Calculated properties

Formula; Symmetry; Case; Theory; Remark; Result
TeAsI; P6_3mc, No. 186; -; DFT-LDA; -; electron effective mass 0.19 m_e
silver indium telluride (AgInTe2); I-42d, No. 122; +1.5% uniaxial strain parallel to [110]; PET-MAD-S 1.6 (machine-learned potential); -; "energy relative to the unstrained cell 0.950 meV/atom; uniaxial stress, positive in tension 0.603 GPa"
InAl5Ni2Co4; I4/mmm, No. 139; -; PET-OMat-S (machine-learned potential); -; "transverse speed of sound in a polycrystal 3.140 km/s; elastic Debye temperature 452.1 K"
BiLiRb2; Cmcm, No. 63; -2% (001) biaxial strain; DSH; -; theoretical band gap 1.3 eV
TiCdLiNaO4; I-4, No. 82; -; MS-PBEl; -; formation energy -2.1 eV/atom
Hg4BeSe5; I-4, No. 82; -; DFT (r2SCAN); without LO-TO splitting; highest zone-center phonon 436 cm-1
AlGaAsSb; P3m1, No. 156; P = 2 GPa; DFT (r2SCAN); -; "lattice constant a 4.122 Å; lattice constant c 6.814 Å; density 4.859 g/cm³; mean distance to the nearest neighbour 2.490 Å; shortest distance from Al to its first shell of neighbours 2.489 Å; longest distance from Al to its first shell of neighbours 2.654 Å"
Ag2PdLiZr8; I4/mmm, No. 139; [100], [001] shear strain component = +4.5%; PET-OMat-S (machine-learned potential); -; "energy relative to the unstrained cell 7.026 meV/atom; shear stress 2.391 GPa"